Simulation summary

compound, space group, theory, CIELAB lightness L*, colour parameter a*, CIE 1976 b* coordinate, C*
yttrium niobium silicide (YNb2Si2), No. 139, r2SCAN, 78, 0.00, 2, 2
Y4SbTeSe2, No. 10, r2SCAN+rVV10, 56, 4, -1, 5
strontium lanthanum germanide (SrLaGe3), No. 63, r2SCAN, 70, 6, -3, 7
strontium indium germanide (Sr2In7Ge), No. 115, r2SCAN, 80, 2, -8, 8
intermetallic SrScRh2, No. 123, r2SCAN, 74, 2, 7, 7
intermetallic TiCr2Mn, No. 216, r2SCAN, 77, 4, 4, 5
manganese rhodium germanide (MnRhGe), No. 189, r2SCAN, 74, 1, -3, 3
intermetallic TiIrPtGa, No. 119, r2SCAN, 78, 0.00, -2, 2
CaAg5Ga7, Imm2, r2SCAN, 88, 0.00, 2, 2
YNiPb, Pnma, r2SCAN, 72, 1, 1, 2
intermetallic MnPtCuGa, No. 216, r2SCAN, 73, -1, 11, 11
CuAuTe, C2/m, r2SCAN+rVV10, 73, 0.00, -1, 1